Ba4SiGeO8 (Pm) by DFT-r2SCAN → energy of mixing from Ba2SiO4 and Ba2GeO4 in the P21/m structure 3.087 meV/atom